DFT results

2H-MoSe2, arsenic on the selenium site (As_{Se}), chemical potentials referenced to the elemental phases
functional: hybrid DFT (HSE06)
remark: not checked against measurements
formation energy with Fermi level in mid gap: 1.03 eV
most stable charge with Fermi level in mid gap: -1 e
formation energy with Fermi level at valence band top (charge 0): 1.57 eV
formation energy with Fermi level at valence band top (charge -1): 1.74 eV

MgZnO2 (magnesium zinc oxide) (space group Pmc2_1, #26), hafnium on the zinc site (Hf_{Zn}), ordered compound, μ_i set to the pure elements
functional: r²SCAN with HSE06 band edges
remark: not checked against measurements
formation energy with Fermi level in mid gap: -5.12 eV
most stable charge with Fermi level in mid gap: 2 e

Al7BN8 (space group Cm, #8), hydrogen on the nitrogen site (H_{N}), ordered alloy, 2a site coordinated by 1 B and 3 Al at an average distance of 1.83 Å, chemical potentials set to those of the pure elements
functional: hybrid DFT (HSE06)
remark: not checked against measurements
formation energy with Fermi level in mid gap: 3.54 eV
most stable charge with Fermi level in mid gap: 2 e
formation energy with Fermi level at valence band top (charge +2): -1.51 eV
formation energy with Fermi level at valence band top (charge 0): 4.28 eV
formation energy with Fermi level at valence band top (charge -1): 8.88 eV
formation energy with Fermi level at valence band top (charge -2): 13.67 eV

rhombohedral Sb2Te3 (space group R-3m), W on Sb's site, with the pure elements as reservoirs
functional: r²SCAN+rVV10 with HSE06 band edges
remark: an unsure finite-size correction; not checked against measurements
formation energy with Fermi level in mid gap: 1.47 eV
most stable charge with Fermi level in mid gap: 0.00 e